Computed values

Calculations on the Cl_Se defect (next to 1 Pt and 2 Sn) in monoclinic PtSe8Sn2V in P2/m (1-in-16 replacement) with r2SCAN+D3(BJ) yield a mean density of states in a window of roughly ±0.4 eV centred on E_F of 0.332 states/eV per atom, an electron spin polarization in an energy window around E_F of 45.79 %, a total magnetic moment per cell of 3.422 μ_B and a largest on-site spin moment of 1.768 μ_B. Calculations on a neutral Si vacancy (site 9 of 12) in GeSi12C3 in P1 (32-atom cell, from the pure elements) with BEEF-vdW (remark: doubtful: it includes the strain energy of another functional's geometry) yield a formation enthalpy of 0.6 eV. With HSE06, we obtain for the Au_Ag defect in cubic AgHf2S4 in Fd-3m (12.5% Au-doped) a mean density of states in a window of roughly ±0.4 eV centred on E_F of 0.318 states/eV per atom. With MACE-MPA-0+D3(BJ) (machine-learned potential), we obtain for a 2D sheet of monoclinic BiSb5Se6Te3 in Cm (1 layer thick) a cleaving energy of 0.4 J/m². With WC, we obtain for hexagonal Al3IrNiPdZr3 in P-6 (remark: doubtful: it includes the strain energy of another functional's geometry) a mixing energy relative to Zr3Ir2PdAl3 and Zr3Ni2PdAl3 in the P-62m structure of -5.101 meV per atom. With HSE06, we obtain for NbCrN in P4/nmm a mean density of states in a window of roughly ±0.4 eV centred on E_F of 0.286 states/eV per atom. Calculations on C substituting for N (site 1 of 3) in In2NP in P3m1 (1 in 9) with r2SCAN+D3(BJ)-ATM yield a calculated HOMO-LUMO gap of 0.000 eV. Calculations on a (11-20)-oriented surface of hexagonal scandium monotelluride (ScTe) in P63/mmc (thickness t = 4.1 Å) with HISS yield a calculated electronic band gap of 0.0 eV. With r2SCAN+D3(BJ), we obtain for the Ga_Zn defect (site 2 of 3) in trigonal CdHg2S6Zn3 in P3m1 (1-in-9 replacement) a calculated largest eigenvalue gap in the neighborhood of the Fermi level of 0.391 eV and a calculated HOMO-LUMO gap of 0.000 eV. Calculations on the Cl_O defect (next to 1 Ir and 1 W) in trigonal IrNbO9W in P3 (1-in-27 replacement) with r2SCAN yield a mean density of states in a window of roughly ±0.4 eV centred on E_F of 0.319 states/eV per atom. With PBEsol, we obtain for Cs2GeF2Cl4 in I4/mmm an electron effective mass m* of 0.75 m0. With HSE06, we obtain for trigonal AuBiIn in P3m1 (remark: doubtful) a mean density of states in a window of roughly ±0.2 eV centred on E_F of 0.340 states/eV per atom. Calculations on the neutral C_i defect in monoclinic C2N2NiS2 in C2/m (relative to the pure elements, supercell of 42 atoms) with vdW-DF (remark: doubtful: it includes the strain energy of another functional's geometry) yield a formation enthalpy of 2.3 eV. With r2SCAN, we obtain for rhombohedral Cr6W7 in R-3m a formation enthalpy of 0.3 eV/atom. Calculations on the Sn_Hf defect in CdI2-type hafnium(IV) telluride (1-in-9 replacement) with r2SCAN (remark: doubtful: it includes the strain energy of another functional's geometry) yield a substitution energy of 2.9 eV. Calculations on a (100)-oriented tetragonal HfNiPtZn surface in I-4m2 (thickness t = 9.9 Å) with LDA yield a work function φ of 4.6 eV. With MACE-MPA-0 (machine-learned potential), we obtain for orthorhombic CuO3Y in Pnma a mean atomic volume of 12 Å^3/atom. Calculations on the (100) surface of CdHg2Zn2Se5 in Imm2 (8.3 Å film) with r2SCAN yield a VBM depth below vacuum of 5.6 eV. Calculations on a (010)-oriented orthorhombic MoV3 surface in Cmcm (thickness t = 12.6 Å) with HSE06 yield a calculated electronic band gap of 0.0 eV. With HSE06, we obtain for a (100)-oriented orthorhombic Ba2CdSb2 surface in Cmc21 (thickness t = 9.7 Å) a VBM depth below vacuum of 3.8 eV. With r2SCAN, we obtain for a (11-20)-oriented trigonal BGaN2 surface in P3m1 (thickness t = 8.6 Å) a CBM depth below vacuum of 2.9 eV. Calculations on a (110)-oriented cubic Al2NiPt surface in Fm-3m (thickness t = 8.4 Å) with PBEsol (remark: doubtful) yield a mean density of states in a window of roughly ±0.2 eV centred on E_F of 0.467 states/eV per atom. With r2SCAN, we obtain for orthorhombic Hg2MgS3 in Imm2 a mean atomic volume of 25 Å^3/atom. With r2SCAN+SOC, we obtain for the Sn_Al defect in tetragonal Al2Co in P4/mmm (1-in-16 replacement) a mean density of states in a window of roughly ±0.4 eV centred on E_F of 0.429 states/eV per atom.